Computed values

## LaNbInC (space group P63mc)
rVV10 results
mean density of states in a window of roughly ±0.4 eV centred on EF: 0.655 states/eV per atom

## ordered Sn0.25Si0.75 (space group R-3m), neutral point defect V_Si (next to 3 Si and 1 Sn), supercell of 32 atoms
DFT-LDA results
remark: doubtful: a label or description may not fit the structure that was computed
mean density of states in a window of roughly ±0.4 eV centred on EF: 0.166 states/eV per atom

## Ti2CSn MAX phase (space group P63/mmc)
LAK results
mean density of states in a window of roughly ±0.4 eV centred on EF: 0.422 states/eV per atom

## CuZnO2 (space group P3m1), neutral point defect Cu_Zn, supercell of 36 atoms
DFT-LDA results
mean density of states in a window of roughly ±0.4 eV centred on EF: 0.704 states/eV per atom

## Ta2NbMoCo12 (space group Imm2)
DFT (r2SCAN) results
remark: doubtful: the average over energy may be far from the value at the Fermi level itself, and can even change the other way
mean density of states in a window of roughly ±0.4 eV centred on EF: 0.903 states/eV per atom

## TiNbMn2Fe2 (space group Cmc21)
rSCAN results
mean density of states in a window of roughly ±0.4 eV centred on EF: 1.300 states/eV per atom

## MnFe6Co (space group P4/mmm)
DFT (r2SCAN) results
mean density of states in a window of roughly ±0.4 eV centred on EF: 0.722 states/eV per atom
electron spin polarization in an energy window around EF: -33.04 %
largest atomic spin magnetic moment: 2.919 Bohr magnetons

## Ti2CTe2 (space group I4/mmm)
r2SCAN+rVV10 results
mean density of states in a window of roughly ±0.4 eV centred on EF: 0.682 states/eV per atom

## MgIrAl2 (space group Fm-3m), neutral point defect V_Ir, supercell of 32 atoms
DFT (PBE) results
remark: doubtful
mean density of states in a window of roughly ±0.4 eV centred on EF: 0.254 states/eV per atom

## ordered Sn0.875Ge0.125 (space group P-43m)
DFT (r2SCAN) results
mean density of states in a window of roughly ±0.4 eV centred on EF: 0.060 states/eV per atom

## tantalum (Ta) (space group Im-3m)
DFT (PBEsol) results
mean density of states in a window of roughly ±0.4 eV centred on EF: 1.267 states/eV per atom

## Ba2NbRuO6 (space group Fm-3m)
DFT (PBEsol) results
mean density of states in a window of roughly ±0.4 eV centred on EF: 0.308 states/eV per atom
electron spin polarization in an energy window around EF: -55.22 %
largest atomic spin magnetic moment: 0.692 Bohr magnetons

## NbMnSi (space group P-62m), point defect Ga_Si (next to 6 Mn and 3 Nb), 11.1% Ga-doped
WC results
mean density of states in a window of roughly ±0.4 eV centred on EF: 0.750 states/eV per atom
electron spin polarization in an energy window around EF: 14.18 %
net spin magnetic moment per cell: 4.54 Bohr magnetons
largest atomic spin magnetic moment: 0.984 Bohr magnetons

## ZrPtSi2 (space group Pmc21), neutral point defect V_Pt, supercell of 32 atoms
DFT (PBE) results
mean density of states in a window of roughly ±0.4 eV centred on EF: 0.467 states/eV per atom

## HfTaCN (space group R3m), neutral point defect V_N, supercell of 28 atoms
DFT (PBEsol) results
mean density of states in a window of roughly ±0.4 eV centred on EF: 0.318 states/eV per atom

## Hf4CN3 (space group Pm-3m)
DFT (r2SCAN) results
mean density of states in a window of roughly ±0.4 eV centred on EF: 0.267 states/eV per atom

## ordered TiTa0.5Nb0.5Ru2 (space group P4/mmm), neutral point defect Ti_Nb, supercell of 32 atoms
DFT (r2SCAN) results
mean density of states in a window of roughly ±0.4 eV centred on EF: 0.644 states/eV per atom

## SnGeSi (space group P3m1)
DFT (r2SCAN) results
mean density of states in a window of roughly ±0.4 eV centred on EF: 0.061 states/eV per atom

## MnFeCo3Ni3 (space group P4mm), point defect Ir_Co (next to 4 Co, 4 Mn and 4 Ni), 16.7% Ir-doped
DFT (PBEsol) results
mean density of states in a window of roughly ±0.4 eV centred on EF: 1.152 states/eV per atom
electron spin polarization in an energy window around EF: -2.77 %
net spin magnetic moment per cell: 20.12 Bohr magnetons
largest atomic spin magnetic moment: 2.668 Bohr magnetons

## NbWMo2Se8 (space group Pmm2)
LAK results
mean density of states in a window of roughly ±0.4 eV centred on EF: 0.241 states/eV per atom

## NbW2MoSe8 (space group Pmm2), neutral point defect Mo_i, supercell of 24 atoms
DFT (PBE) results
mean density of states in a window of roughly ±0.4 eV centred on EF: 0.251 states/eV per atom

## TaTi3Si4 (space group Pmmm), point defect Ge_Si (site 2 of 2), substituted fraction x = 1/16
DFT (r2SCAN) results
mean density of states in a window of roughly ±0.4 eV centred on EF: 0.536 states/eV per atom

## TiNbAlC (space group P-3m1), point defect W_Ti, substituted fraction x = 1/8
DFT (r2SCAN) results
mean density of states in a window of roughly ±0.4 eV centred on EF: 0.343 states/eV per atom

## KMo2AgC2 (space group P-6m2)
DFT (PBE) results
mean density of states in a window of roughly ±0.4 eV centred on EF: 0.691 states/eV per atom

## ZrWC2 (space group R-3m), point defect Nb_Zr, substituted fraction x = 1/7
DFT (PBEsol) results
mean density of states in a window of roughly ±0.4 eV centred on EF: 0.318 states/eV per atom

## Mg6AlSn (space group P-6m2), point defect Cd_Mg (site 2 of 2), substituted fraction x = 1/18
DFT (PBEsol) results
mean density of states in a window of roughly ±0.4 eV centred on EF: 0.424 states/eV per atom

## NbTi3O8 (space group Cmmm), neutral point defect V_Ti (site 1 of 2), supercell of 24 atoms
r2SCAN+rVV10 results
mean density of states in a window of roughly ±0.4 eV centred on EF: 0.462 states/eV per atom

## LiFeP (space group P4/nmm), point defect Mo_Fe, substituted fraction x = 1/8
BLYP results
mean density of states in a window of roughly ±0.4 eV centred on EF: 0.555 states/eV per atom
electron spin polarization in an energy window around EF: -13.57 %
net spin magnetic moment per cell: 2.214 Bohr magnetons
largest atomic spin magnetic moment: 0.520 Bohr magnetons

## PbSi3C3Sn, nanosheet
DFT (r2SCAN) results
remark: doubtful
mean density of states in a window of roughly ±0.4 eV centred on EF: 0.200 states/eV per atom

## ordered NiGe0.25Si0.75 (space group Pm), point defect Co_Si (site 1 of 3), substituted fraction x = 1/12
DFT (r2SCAN) results
mean density of states in a window of roughly ±0.4 eV centred on EF: 0.291 states/eV per atom
electron spin polarization in an energy window around EF: -6.48 %
net spin magnetic moment per cell: 2.152 Bohr magnetons
largest atomic spin magnetic moment: 1.931 Bohr magnetons

## HfZrCN (space group R3m), +2% biaxial strain in the (0001) plane
DFT (PBE) results
mean density of states in a window of roughly ±0.4 eV centred on EF: 0.253 states/eV per atom

## yttrium monochloride (YCl), point defect S_Cl in a sheet, 12.5% S-doped
DFT (PBEsol) results
mean density of states in a window of roughly ±0.4 eV centred on EF: 1.107 states/eV per atom